Br6 Hg1 Np1 Tl2 (No. 146) by r2SCAN+U -> site-projected magnetic moment of Np 3.00 Bohr magnetons
Ca1 Ge2 Mn1 Pd1 (No. 119) by r2SCAN meta-GGA -> E_f -0.64 eV per atom